Computed values

| formula | case | method | remark | ¹¹⁵In quadrupole coupling C_Q (eQV_zz/h) [MHz] | EFG asymmetry parameter η |
|---|---|---|---|---|---|
| amorphous InGaZnO4 (cooled at 3 K/ps) | In atom (bonded to 6 O; 2.89 Å from the defect) at interstitial H (charge -1; as a hydroxyl; nearest metals In at 2.5 Å, Zn at 2.6 Å, In at 2.6 Å, Ga at 2.8 Å and Zn at 2.8 Å) | r2SCAN | such values missed their lab check, which had only other elements; a learned potential made the glass; it may ionize in a larger cell; metals trap two of the electrons, and in HSE06 such forms are almost never as stable as charge +1 | -157 | 0.85 |